crystal, symmetry, case, method, remark, result
gas-phase reaction Si(OH)(OtBu)3 → Si(OtBu)3 + OH, -, -, a collision-limit estimate on ωB97M-V//PBE0-D3(BJ), not checked against measurements, upper bound on log10(k∞/s⁻¹) at 200 °C -45.8; upper bound on log10(k∞/s⁻¹) at 300 °C -34.6; upper bound on log10(k∞/s⁻¹) at 400 °C -26.8
β-Si3N4 (0001) facet functionalized with NH2 at 6.0/nm² and NH at 6.0/nm², -, "N atom (in Cl3H3MoN2; bonded to H, N and Mo) of the adsorbed product of the step N-MoCl4* + N2H4 → N-MoCl3(NHNH2)* + HCl (earlier: MoCl5 binds at N-H and loses Cl as HCl), θ = 0.67 nm⁻²", r2SCAN ΔSCF on r2SCAN+rVV10 geometries, not checked against measurements; the product may have lower forms, N 1s binding energy minus that of N bonded to 2 H and N in gaseous N2H4 -3.76 eV; ΔBE_initial-state(N 1s) vs. N bonded to 2 H and N in N2H4(g) -0.75 eV; final-state contribution to the N 1s core-level shift relative to N bonded to 2 H and N in gas-phase N2H4 -3.01 eV
gaseous WOBr2, -, name: dibromooxotungsten, B2GP-PLYP-D3(BJ)//ωB97X-D3(BJ), "the singlet is spin-contaminated, so the true gap may differ much; a ground state's spin is unsure", S–T gap E_singlet − E_triplet (without ZPVE) 0.09 eV
beta-Ga2O3, C2/m, "N on O's site next to a vacancy of Ga, charge +4, at a 4-fold site of Ga and a 4-fold site of O, C1 but nearly Cs symmetry, local vibrational mode: the highest of 3, mainly a stretch of O-N", PBEsol at r2SCAN's lattice, "its lab check passed, but had no case like this", mode frequency (harmonic) 1394 1/cm
amorphous In-Ga-Zn oxide (In:Ga:Zn = 5:1:6), -, "O atom (neighbours Zn at 1.98 Å (which has 5 O), In at 2.08 Å (5 O), In at 2.18 Å (6 O), Zn at 2.38 Å (5 O)), defect-free, quenched sample 1, 1 eV broadening, energy scale calibrated to ZnO's measured peak", r2SCAN with a full core hole, not checked against measurements; a learned potential made the glass, O K-edge absorption cross section at the 1st of 3 peaks 1.02 Mb; O K-edge XAS peak cross-section (peak 2 of 3) 0.72 Mb; photoabsorption cross-section σ at the 3rd of 3 O K-edge peaks 0.43 Mb
clean Ta(110), -, "ordered monolayer of the carboxylic acid C5H10O2 (R-COOH → RCOO* + ½ H2, R = butyl), 4.35 molecules per square nanometre, with 1 in the computational cell", rev-vdW-DF2, "not checked against measurements; a carboxylate has bent over, and binds through its carbon too", SAM formation energy per molecule vs the unfunctionalized surface and gas-phase precursor (negative if exothermic) -3.57 eV; area-normalised energy of reaction between the uncoated substrate and the vapour (negative when exothermic) -15.5 eV/nm²
Li2Ca, Fd-3m, after r2SCAN structural relaxation, r2SCAN + Boltzmann transport with a constant mean free path, this method missed its lab check, ordinary Hall coefficient for ω_cτ ≪ 1 at 295 K (R_H < 0 for electrons) -1.39 ×10⁻¹⁰ m³/C
"a rearranged form of bare monoclinic HfO2(001), after adsorbing 2.8 HF per nm²", -, 1.05 nm² cell, rev-vdW-DF2//r2SCAN+rVV10, "a rebuilt layer, which a real surface needn't reach", "change in the vacuum level from the unmodified surface, with potentials aligned deep in the slab -0.58 eV"